{"formula": "cubic GaSb (gallium(III) antimonide)", "sg": "F-43m", "case": "knocked-on gallium atom, 4-fold coordinated by Sb, 144 atoms in the cell, 0 K, knock-on direction ≈3° from [-1-1-1] and 68° from an outward bond vector, Sb atom 4.5 Å ahead and 2.3 Å off that line, one run with recoil energy 6.31 eV", "xc": "r2SCAN molecular dynamics", "number of surviving Ga vacancies": 1, "number of surviving Sb vacancies": 0.00, "number of displaced atoms remaining (interstitial, off-site or antisite)": 1, "like-atom replacement count": 0.00, "final PKA distance d_final from its starting site [Å]": 5.2}